Calculated properties

According to DFT-r2SCAN, AlAs2In3Sb2 (C2) (+1.6% biaxial strain in the (100) plane, other dimensions held) has a strain energy Es of 5.514 meV atom⁻¹ and a mean biaxial stress (tension positive) of 1.787 GPa.